{"compound": "BaSnO3", "space_group": "P4/mmm", "system": "neutral O vacancy (site 2 of 2), under -3% of biaxial strain in the (001) plane, 30-atom cell", "method": "DFT-PBEsol", "mean outward shift of the defect site's first shell of neighbours [Å]": -0.303, "largest shift of a host atom [Å]": 0.632}
{"compound": "C11b Cr2Al", "system": "Ir atom occupying an Al lattice site (Ir_Al), site fraction 1/9", "method": "DFT-r2SCAN", "substitution energy [eV]": 0.31}